Computed values

Q: What does DFT (PBEsol) give for the band of the O-H stretch of OH bonded to Ru and Si (one mode per cell) at the reacting site before the step O-Ru(C5H5)* + H2O + H2O → O-Ru(OH)* + CpH + H2O (earlier: RuCp2 binds at O-H and loses Cp as CpH) on α-cristobalite SiO2(101) with 4.9 single silanols per nm² (1.6 nm² cell) (remark: not checked against measurements; rough, from few k-points)?
A: The absolute IR intensity A per cell (E ∥ surface, both directions summed) is 73 km/mol.